Simulation summary

HSE06@PBE run on orthorhombic Ge2 N2 O1 (Cmc2_1) finished: calculated Eg = 4.00 eV
PET-OMAD-S (machine-learned potential) run on Pb2STe (R-3m), +0.5% biaxial strain in the (11-20) plane finished: average volume per atom = 29.6 Å³/atom
DFT (PBEsol) run on rhombohedral double perovskite Ba2BiTaO6, +0.8% (0001) biaxial strain finished: minimum optical phonon frequency ω_min at the Γ point (imaginary modes negative) = 44.46 cm^-1
DFT (PBEsol) run on monoclinic Al2 Ga1 In3 Sb6 (Cm), under uniaxial strain of -2.4% in the [100] direction finished: total energy per atom referenced to zero strain = 4.347 meV/atom, σ (uniaxial, tension positive) = -1.798 GPa
DFT (PBEsol) run on beta-lithium orthophosphate finished: static εr = 5.5
MACE-MPA-0 (machine-learned potential) run on rhombohedral BiAlO3 (R3c) finished: average volume per atom = 11.6 Å³/atom
DFT (PBEsol) run on hexagonal Pb1 Si1 Ti2 (P-6m2) finished: density of states within about 0.2 eV of the Fermi energy = 0.602 states/eV per atom, average band velocity magnitude at EF = 2.760 10⁵ m/s
RPBE run on orthorhombic Cr1 O6 Rb1 V1 (Imma) finished: average volume per atom = 13.7 Å³/atom
DFT (PBE) run on D023 zirconium trialuminide finished: density of states within about 0.2 eV of the Fermi energy = 0.268 states/eV per atom
AM05 run on Al2NP (P3m1), -2% biaxial strain in the (0001) plane finished: average volume per atom = 14.5 Å³/atom
DFT (PBEsol) run on hexagonal Al1 In1 O3 (P6_3/mmc), at p = 4.5 GPa (remark: doubtful) finished: double refraction (ne − no) = -0.053
DFT (PBEsol) run on monoclinic ordered NiSi0.25Ge0.75 (Pm) finished: average volume per atom = 12.8 Å³/atom
DFT (LDA) run on GeSSe (P3m1) finished: average volume per atom = 20.2 Å³/atom
DFT (PBEsol) run on hexagonal Br1 N2 Sc1 V2 (P-6m2) finished: lattice parameter a = 3.072 Å, unit cell dimension c = 9.289 Å, calculated density = 5.571 g/cm³, average nearest-neighbor distance = 2.089 Å
DFT (PBE) run on AgBiO2 (R-3m) finished: lattice parameter a = 3.696 Å, unit cell dimension c = 19.22 Å, calculated density = 7.643 g/cm³, average nearest-neighbor distance = 2.158 Å, minimum distance from Bi to its nearest neighbors = 2.415 Å, longest Bi–neighbour distance in the first coordination sphere = 2.415 Å
DFT (LDA) run on rhombohedral Cl6 Cs2 Li1 Lu1 (R-3m), under uniaxial strain of -1.2% in the [11-20] direction finished: harmonic average of the effective mass of holes over crystal directions = 1.241 m_e, total energy per atom referenced to zero strain = 0.518 meV/atom, σ (uniaxial, tension positive) = -0.498 GPa